Computed values

crystal  symmetry  case  functional  result
alpha-As2Te3  C2/m  B substituting for Te (site 3 of 3), 1 in 18  vdW-DF2  calculated energy gap between occupied and unoccupied states 0.000 eV
Cr1 Na2 O4 Sc1  P2/m, #10  substitutional cobalt on the chromium site (CoCr), 1-in-4 replacement  r2SCAN0  calculated energy gap between occupied and unoccupied states 3.869 eV; total magnetization of the cell 13 Bohr magnetons; maximum site-projected spin moment 3.248 Bohr magnetons
ordered Hf0.5Zr0.5SnSe4  P3m1, #156  substitutional lead on the tin site (PbSn) (site 1 of 2), 1-in-6 replacement  LDA  calculated energy gap between occupied and unoccupied states 0.151 eV
Cu4 In1 La1  F-43m, #216  substitutional barium on the lanthanum site (BaLa), 1-in-4 replacement  optPBE-vdW  calculated energy gap between occupied and unoccupied states 0.000 eV